## amorphous SiO2 with 4.1×10¹⁴ OH/cm², reaction Mo(cht)(CO)3 → Mo(cht)(CO)2* + CO (Mo(cht)(CO)3 = tricarbonyl(cycloheptatriene)molybdenum) at a full inhibitor layer of bis(dimethylamino)dimethylsilane (bound by SiMe2(NMe2)2 + H* → SiC4H12N* + C2H7N; 2.1 per nm²), cell footprint 1.45 nm²
HSE06-D3(BJ)//r2SCAN+rVV10 results
remark: not checked against measurements; one patch of a glass that a learned potential made; other bonds change too; the slab has a lower form
final-state energy with products adsorbed, relative to reactants at infinite separation: 0.89 eV
reaction energy from the separated reactants to the separated products: 1.04 eV

## amorphous Si3N4 with 4.3 F and 4.3 NH per nm², reaction N-H* + SiMe3(NMe2) → N-SiMe3* + HNMe2 (SiMe3(NMe2) = (dimethylamino)trimethylsilane), 1.16 nm² cell
HSE06-D3(BJ)//r2SCAN+rVV10 results
remark: not checked against measurements; its edge-sharing tetrahedra may be unusually reactive; one patch of a glass that a learned potential made; the slab has a lower form
final-state energy with products adsorbed, relative to reactants at infinite separation: -1.14 eV
reaction energy from the separated reactants to the separated products: -0.66 eV
desorption energy E_des of the gas-phase product: 0.48 eV

## surface reaction between Zn(C2H5)* and MoO2F2* giving Zn(C2H5)F* and MoO2F* on molybdenum (110)
r2SCAN+rVV10//rev-vdW-DF2 results
remark: this method puts whole depositions too far uphill
surface reaction energy ΔE, each adsorbate in its own cell: 0.04 eV

## bare Ru(0001), reaction [C6H13S]* + HfCl4 → Cl* + [C6H13S]HfCl3* at a full inhibitor layer of hexanethiol (bound by HexSH → C6H13S* + ½ H2; 5.7 per nm²), less one molecule per cell,, 1.57 nm² cell
r2SCAN+rVV10 results
remark: not checked against measurements
final-state energy with products adsorbed, relative to reactants at infinite separation: -1.06 eV
reaction energy from the separated reactants to the separated products: 2.31 eV

## W (110), bare, reaction Hf(MeCp)2Me(OMe) → Hf(MeCp)2(OMe)* + Me* (Hf(MeCp)2Me(OMe) = methoxo(methyl)bis(methylcyclopentadienyl)hafnium) at a full inhibitor layer of acetylacetone (enol) (bound by Hacac → C5H7O2* + ½ H2; 2.7 per nm²), less one molecule per cell,, cell footprint 1.48 nm²
r2SCAN+rVV10 results
remark: not checked against measurements
final-state energy with products adsorbed, relative to reactants at infinite separation: -0.54 eV

## bare Cu(111), reaction Et2S → C4H9S* + H* (by C-H scission; Et2S = diethyl sulfide), 0.88 nm² cell
r2SCAN+rVV10 results
remark: not checked against measurements
reaction energy from the separated reactants to the adsorbed products, with the surface annealed: -0.70 eV